orthorhombic NiFeO(PO₄) [Pnma, no. 62] / r2SCAN / density: 4.36 g/cm³ / energy above competing phases: -19 meV/atom / cohesive energy: 5.29 eV/atom
tetragonal Na₅LiSb₂ [P4/nmm, no. 129] / r²SCAN+rVV10 / bulk modulus: 26 GPa
trigonal Ti₃Pt₃Ge₂Si [P3m1, no. 156] / r2SCAN / energy of formation: -1.00 eV/atom
TiCl3 [P-1] / r²SCAN+U / energy of formation: -1.75 eV/atom; vs experiment: TiCl3 (BiI3 type, R-3): formation enthalpy = -1.87 eV/atom (298 K)
rhombohedral AgCrS₂ [R3̄m, no. 166] / r2SCAN / density: 4.75 g/cm³ / cohesive energy: 3.81 eV/atom
rhombohedral KNi₄F₁₂ [R3, no. 146] / r²SCAN+U / net moment: 0.29 μB/atom
RbNiWCl6 [P3m1] / r²SCAN+U+rVV10 / net moment: 0.00 μB/atom
tetragonal Li₂CrVO₄ [P4₁22, no. 91] / r2SCAN / volume: 8.7 Å³/atom
triclinic V₃O₂(PO₄) [P1̄, no. 2] / r²SCAN+rVV10 / volume: 10.1 Å³/atom
AgAl3S5 [Cm] / r²SCANh / theoretical band gap: 2.82 eV
chromatite (CaCrO₄), element: Li / r²SCAN+U / mean voltage of filling it with Li: 2.49 V / capacity on filling it with Li: 164 mAh/g
1T-MnO2 [P-3m1] / r2SCAN / energy of formation: -1.94 eV/atom; vs experiment: MnO2 (Braunstein): formation enthalpy = -520 kJ/mol (298 K)
cubic LiNi₂Ga [Fm3̄m, no. 225] / r2SCAN / net moment: 0.09 μB/atom
monoclinic YTi₂Te₄ [C2/m, no. 12] / r2SCAN / volume: 28.7 Å³/atom
trigonal GaHfS₃ [P3̄m1, no. 164] / HSE06 / theoretical band gap: 1.27 eV
rhombohedral KNaCuAu₃ [R3m, no. 160] / r2SCAN / volume: 20.0 Å³/atom